With r2SCAN ΔSCF on r2SCAN+rVV10 geometries, we obtain for a surface Mo atom (bonded to 2 O and 10 Mo, and to O of the adsorbate; 1.1 Å below the adsorbate-free surface's top heavy atom) beside intact adsorbed MeOH on Mo(110) with half a monolayer of O adsorbed at three-fold hollows in a (2×1) pattern (θ = 0.89 nm⁻²) a Mo 3d5/2 core-level binding energy relative to EF (calibrated against one experimental peak) of 228.37 eV, an EB(Mo 3d5/2) − EB(substrate Mo 3d5/2) of 0.47 eV, a Mo 3d5/2 CLS in the initial-state approximation, relative to the substrate peak of 0.54 eV and a final-state component of the Mo 3d5/2 CLS (referenced to the substrate line) of -0.07 eV.